{"compound": "ordered Hf0.5Zr0.5O2", "space_group": "Cmmm", "system": "substitutional palladium on the zirconium site", "method": "HSE06", "distance between Pd and its nearest neighbor O in the -3 charge state [Å]": 2.20, "off-centre displacement of the Pd atom at charge -3 [Å]": 0.00, "distance between Pd and its nearest neighbor O in the -4 charge state [Å]": 2.01, "off-centre displacement of the Pd atom at charge -4 [Å]": 1.22}
{"compound": "rutile TiO2", "system": "substitutional copper on the titanium site, net spin 2 μB at charge -1 and 1 μB at charge -2", "method": "r²SCAN", "remark": "depends on the cell's size; the host also self-traps holes; such energies were too low in their lab check", "Franck-Condon photoionization energy for hole release from charge -1 [eV]": 1.29}
{"compound": "In-Ga-Zn oxide (amorphous, 1:1:4 metal atomic ratio)", "system": "O atom (bonded to 4 Zn; 2.98 Å from the defect) at interstitial H (charge +1; as a hydroxyl; nearest metals Zn at 2.4 Å, Ga at 2.4 Å, Zn at 2.6 Å, In at 2.7 Å and Ga at 2.8 Å)", "method": "r²SCAN", "remark": "not checked against measurements; a learned potential made the glass; includes a lasting rearrangement of the glass; without the cell's charged background, about 0.2 eV higher per unit of positive charge; with the core hole its sign may differ", "initial-state contribution to the O 1s binding energy shift from the average over O atoms in the defect-free film [eV]": 0.56, "initial-state oxygen 1s core-electron binding energy minus that of the same atom without the defect [eV]": 0.07}
{"compound": "W(110), with half a layer of O in threefold hollows (2×1)", "system": "band of the Hf-Cl stretch of Cl bonded to Hf and W (mixed with the W-O stretch of O bonded to Hf and two W; one mode per cell) at the reacting site after the step HfCl4 → HfCl3* + Cl*, 1.1 nm² cell", "method": "PBEsol", "remark": "not checked against measurements; the product may have lower forms", "per-cell infrared absorption intensity for light polarized normal to the surface [km/mol]": 1.7}
{"compound": "monoclinic ZrO2", "system": "substitutional cadmium on the zirconium site, charge -1, spin 1/2, about C1 symmetry", "method": "DD-PBE0 on HSE06 geometries", "remark": "this charge is never the stable one", "spin population summed over all Cd atoms [electrons]": 0.02, "spin population summed over all O atoms [electrons]": 1.01, "spin population summed over all Zr atoms [electrons]": -0.03}
{"compound": "amorphous SiO2 with 2.1 OSiMe3 and 2.1 OH per nm²", "system": "C atom (in C2HF3O2; bonded to 3 F and C) of reacted CF3COOH (turned into C3H4F3O2 (with CH3 from the slab, on Si)), coverage 0.69 per nm²", "method": "HSE06 ΔSCF on r2SCAN+rVV10 geometries", "remark": "not checked against measurements; one small patch, and a learned potential made the glass; the surface is metastable, as it has a lower form; other products may be lower", "ΔE_B(C 1s) relative to C coordinated by 3 F and one C in CF3COOH gas [eV]": -2.12}
{"compound": "hafnon (HfSiO4)", "system": "substitutional scandium on the hafnium site, net spin 1 μB at charge 0 and 0 μB at charge -1", "method": "r²SCAN", "remark": "the same atoms are lower as another defect; depends on the cell's size; such energies were too low in their lab check", "vertical photoluminescence energy for electron capture at charge 0 [eV]": 5.58, "Franck-Condon photoionization energy for hole release from charge 0 [eV]": 0.42}
{"compound": "AlN(0001) with adsorbed H", "system": "reaction Ga(C2H5)3(g) + H* → Ga(C2H5)2* + C2H6(g) (exchange with a surface group; the molecule's C atom bonds to the surface group's H atom, and the rest of the molecule stays on the surface) at a surface Al atom, H on three top atoms in four, 1.00 nm² cell", "method": "transition-state theory on HSE06-D3(BJ)//r2SCAN+rVV10", "remark": "not checked against measurements; a higher saddle may lie on the way; a lower path may exist; the saddle covers only a later part of the step", "base-10 logarithm of the rate constant (s⁻¹) at 1100 °C, with an intermediate as the initial state": 6.0, "base-10 logarithm of the rate constant (s⁻¹) at 1350 °C, with an intermediate as the initial state": 7.2, "base-10 logarithm of the rate constant (s⁻¹) at 1600 °C, with an intermediate as the initial state": 8.1}
{"compound": "C* on Al-terminated NiAl(100)", "system": "1.5 C atoms/nm², most stable site", "method": "r2SCAN+rVV10 on rescaled rev-vdW-DF2 geometries", "remark": "the same calculation in rev-vdW-DF2 missed its lab check on pure metals; the clean slab may be magnetic", "C adsorption energy relative to gas-phase CH4 − 2 H2 (negative = exothermic) [eV]": 1.13}
{"compound": "Al3Pt2", "space_group": "P-3m1", "system": "free-standing [0001] nanowire (d = 0.81 nm), 17 atoms per repeat, as Al10Pt7", "method": "r²SCAN", "broken-bond fraction of the ideal bulk-truncated structure (bulk bonds ≤ 3.09 Å) [%]": 31, "fraction of atoms with CN < CN_bulk in the ideal bulk-truncated structure [%]": 82}
{"compound": "rock-salt MgO", "system": "substitutional copper on the magnesium site, charge -1", "method": "r²SCAN", "remark": "such values missed their lab check", "initial-state E_B(defective) − E_B(pristine) for O 1s, averaged over 6 atoms 2.2 Å from the defect center [eV]": -0.62}
{"compound": "GaAs(110) (clean surface)", "system": "surface As atom (bonded to 3 Ga, and to Si of the adsorbate; 0.4 Å below the adsorbate-free surface's top heavy atom) beside reacted SiH2I2 (split into H2ISi (on As) and I (on Ga)), coverage 0.74 per nm²", "method": "r2SCAN ΔSCF on r2SCAN+rVV10 geometries", "remark": "its lab check passed, but had no case like this; its calibration, in a metal, may not carry over; other products may be lower", "binding energy E_b of the arsenic 3d5/2 level with respect to the vacuum level of the surface without adsorbates (calibrated to one measured line) [eV]": 46.25}
{"compound": "monoclinic HfO2(001) after amination, with bridge-bonded NH2 at 3.8 nm⁻² and bridge-bonded OH at 3.8 nm⁻²", "system": "surface Hf atom (bonded to 5 O and N, and to Cl of the adsorbate; 1.2 Å below the adsorbate-free surface's top heavy atom) beside intact adsorbed MoO2Cl2, coverage 0.95 per nm²", "method": "PBEsol ΔSCF on r2SCAN+rVV10 geometries", "remark": "its lab check passed, but had no case like this; the surface is metastable, as it has a lower form; less sure for a transition metal in a compound", "XPS chemical shift of Hf 4f7/2 from the substrate component [eV]": 0.02}
{"compound": "Pt2Si", "space_group": "I4/mmm", "system": "free-standing 0.63 nm diameter [100] nanowire, 8 atoms per repeat, as Pt5Si3", "method": "PBEsol + non-self-consistent spin-orbit coupling on rescaled r2SCAN geometries", "remark": "partly reconstructed from the ideal cut", "electronic density of states at the Fermi energy, N(E_F) [states/(eV atom)]": 0.275}
{"compound": "reaction Sc(Me-amd)3* → Sc(Me-amd)2* + Me-amd* on Al/Sc-terminated Al3Sc(111) precovered with 2.0 Me-amd per nm²", "system": "2.03 nm² cell, Me-amd: N,N'-dimethylacetamidinate", "method": "RPBE//rev-vdW-DF2", "remark": "the layer rearranges into a higher form than its reference, and a lower one may exist; any barrier to entering the layer is left out", "E_TS relative to the gas-phase reactant [eV]": 3.64}
{"compound": "a-InGaO (In:Ga = 1:5)", "system": "Ga atom (bonded to 4 O; 2.85 Å from the defect) at interstitial H (charge -1; as H on metal; nearest metals Ga at 1.5 Å, Ga at 2.7 Å, Ga at 2.8 Å, Ga at 2.9 Å and Ga at 3.1 Å)", "method": "r²SCAN", "remark": "not checked against measurements; a learned potential made the glass; usually not the lowest form at this charge; without the cell's charged background, about 0.2 eV higher per unit of positive charge; with the core hole its sign may differ", "initial-state contribution to the Ga 1s binding energy shift from the average over Ga atoms in the defect-free film [eV]": 0.23, "initial-state gallium 1s core-electron binding energy minus that of the same atom without the defect [eV]": -0.12}